We ran DFT (r2SCAN) on F on O's site in amorphous In-Ga-Zn oxide (In:Ga:Zn = 3:1:1) (remark: a learned potential made the glass; not checked against measurements; the sites that gave a value needn't be typical; some of the neutral vacancies are shallow in r2SCAN, and may ionise in a larger cell) and found that its standard deviation over sites of the Fermi level, counted upwards from the conduction band minimum, at which the ion takes two electrons and parts into a neutral O vacancy and a distant ion (charge +1) is 0.28 eV.